Simulation summary

GeSi3 (space group P2/m), (001) surface, 6.7 Å film, hydrogen-capped
functional: revPBE
ionization potential: 4.61 eV

monoclinic GaAlO3 (space group C2/m, no. 12), (100) surface plane, film 17.7 angstroms in thickness
functional: HSE06@PBE
ionization potential: 8.42 eV